[r2SCAN] amorphous InGaZnO4 (cooled at 270 K/ps), Zn atom (bonded to 5 O; 3.03 Å from the defect) at interstitial H (charge +1; as a hydroxyl; nearest metals Ga at 2.3 Å, Ga at 2.7 Å, Zn at 2.7 Å, In at 2.8 Å and Zn at 3.0 Å) (remark: not checked against measurements; a learned potential made the glass; without the cell's charged background, about 0.2 eV higher per unit of positive charge; with the core hole its sign may differ): initial-state Zn 1s core-level shift (CLS) from the mean Zn binding energy in the defect-free film = -0.02 eV, initial-state Zn 1s core-level binding energy shift relative to the same atom in the defect-free structure = 0.15 eV